First-principles data

## amorphous InGaZnO₄ quenched at 3 K/ps, undefected
LAK on r2SCAN geometries results
remark: such values missed their lab check, which had only other elements; a learned potential made the glass
site- and sample-averaged magnitude of the quadrupolar coupling C_Q for ¹¹⁵In (8 quenched samples): 204 MHz
mean absolute C_Q(¹¹⁵In), min. of 8 quenched samples: 179 MHz
mean absolute ¹¹⁵In quadrupolar coupling constant C_Q (maximum of 8 quenched samples): 225 MHz
1σ quench-to-quench scatter of the mean absolute C_Q of ¹¹⁵In (8 quenched samples): 14 MHz

## amorphous 2:1:1 indium-gallium-zinc oxide, 36 In atoms, melt-quench model no. 8, without defects
HSE06 on r2SCAN geometries results
remark: such values missed their lab check, which had only other elements; a learned potential made the glass
overall mean magnitude of the ¹¹⁵In NMR quadrupolar coupling C_Q: 193 MHz
mean absolute ¹¹⁵In quadrupolar coupling constant C_Q over the 8 sites coordinated by 5 O atoms: 196 MHz
mean absolute ¹¹⁵In quadrupolar coupling constant C_Q over the 25 sites coordinated by 6 O atoms: 189 MHz

## amorphous 1:3:6 indium-gallium-zinc oxide, undefected
r2SCAN with semicore states results
remark: such values missed their lab check, which had only other elements; a learned potential made the glass
site- and sample-averaged magnitude of the quadrupolar coupling C_Q for ¹¹⁵In (8 quenched samples): 227 MHz
mean absolute C_Q(¹¹⁵In), min. of 8 quenched samples: 191 MHz
mean absolute ¹¹⁵In quadrupolar coupling constant C_Q (maximum of 8 quenched samples): 286 MHz
1σ quench-to-quench scatter of the mean absolute C_Q of ¹¹⁵In (8 quenched samples): 34 MHz

## a-In-Zn-O (cation ratio In:Zn = 5:1), undefected
HSE06 on r2SCAN geometries results
remark: such values missed their lab check, which had only other elements; a learned potential made the glass
site- and sample-averaged magnitude of the quadrupolar coupling C_Q for ¹¹⁵In (7 quenched samples): 214 MHz
mean absolute C_Q(¹¹⁵In), min. of 7 quenched samples: 198 MHz
mean absolute ¹¹⁵In quadrupolar coupling constant C_Q (maximum of 7 quenched samples): 222 MHz
1σ quench-to-quench scatter of the mean absolute C_Q of ¹¹⁵In (7 quenched samples): 8 MHz